According to DFT-PBEsol, Rh5CoMoGe [#47] has a bulk modulus of 274 GPa. According to DFT-r2SCAN, Mg3CdO4 [#166] has a bulk modulus of 160 GPa. According to rVV10, AuPS2 [Pm] has a bulk modulus of 30 GPa. At the DFT-PBEsol level, Ga7P3As3Sb [#160] shows a bulk modulus of 71 GPa. At the PET-OMAD-S (machine-learned potential) level, Ti2SiN [R-3m] shows a bulk modulus of 181 GPa. According to PET-OMAD-S (machine-learned potential), Be2LiNaAs2 [#164] has a bulk modulus of 50 GPa. According to PET-MAD-S 1.6 (machine-learned potential), Al2ZnHf3 [#123] has a bulk modulus of 112 GPa. According to DFT-HSE06, In2K [#74] has a bulk modulus of 23 GPa. According to PET-MAD-S 1.6+D3(BJ) (machine-learned potential), NaCuAl2Se4 [I-4] has a bulk modulus of 54 GPa. At the PET-OMAD-S (machine-learned potential) level, anti-CdI2-type dititanium oxide shows a bulk modulus of 180 GPa. At the PET-OMat-S (machine-learned potential) level, Sn3Mn4Sr4Ge [#107] (remark: not the ground state) shows a bulk modulus of 35 GPa. At the DFT-PBEsol level, IrRuSrSi2 [#119] shows a bulk modulus of 111 GPa. At the PET-OMat-S (machine-learned potential) level, PbSnSi2 [#160] shows a bulk modulus of 43 GPa. At the MACE-MPA-0+D3(BJ) (machine-learned potential) level, Hg2BeSe3 [#36] shows a bulk modulus of 60 GPa. According to PET-OMat-S (machine-learned potential), AlRhZrSr [#216] has a bulk modulus of 87 GPa. According to DFT-PBEsol, CuYS2 [#113] has a bulk modulus of 85 GPa.